First-principles data

Task: estimate the PBE+D3(BJ) result for chlorine incorporated on the sulfur sublattice (Cl_S) (site 3 of 4) in monoclinic NbS4Se2W2 in Cm (x_Cl = 12.5%).
Answer: lattice parameter along the a axis 12.37 Å, b-axis length 3.253 Å, c-axis length 9.626 Å, average bond length at the dopant site (3 nearest neighbors) 2.498 Å and lattice volume change on a per-atom basis 0.517 %

Q: What does PBE+D3(BJ) give for a two-dimensional structure of BiSbTe3?
A: The conduction band minimum below the vacuum level is 4.24 eV.

Task: estimate the SevenNet-l3i5 (machine-learned potential) result for cubic Pb4S3Te in Pm-3m.
Answer: highest Gamma-point phonon wavenumber of the calculated cell 105.7 1/cm

Task: estimate the MACE-MPA-0 (machine-learned potential) result for orthorhombic O5TiW in Pmn21.
Answer: K_0 146 GPa